Computed values

| Crystal | Space group | Case | Method | Zr–P nearest-neighbour bond length for charge 0 [Å] | Zr dopant offset from the lattice site at q = 0 [Å] | Zr–P nearest-neighbour bond length for charge -1 [Å] | Zr dopant offset from the lattice site at q = -1 [Å] |
|---|---|---|---|---|---|---|---|
| gallium aluminum phosphide (Ga3AlP4) | P-43m | zirconium on the aluminum site (ZrAl), an ordered alloy | r2SCAN meta-GGA | 2.53 | 0.01 | 2.53 | 0.01 |